{"formula": "Ga(OH)F2", "sg": "C2", "xc": "HSE06", "calculated band gap Eg [eV]": 6.12}